DFT results

Crystal & Symmetry & Functional & Cell volume per atom [A^3/atom] \\
\hline
NiFe2Co & P-6m2 & PET-OMat-S (machine-learned potential) & 11.2 \\
GeSi$_{2}$O$_{6}$ & #15 & GGA-PBE & 11.3 \\